Calculated properties

| Compound | Space group | System | Theory | Remark | Directionally averaged hole effective mass (harmonic mean) [m₀] |
|---|---|---|---|---|---|
| Nb₂Fe₃Sn₂ | No. 160 | - | DFT-r2SCAN | - | 1.041 |
| WSBr₄ | No. 2 | pressurized to 1 GPa | HSE06+D3 | doubtful | 1.634 |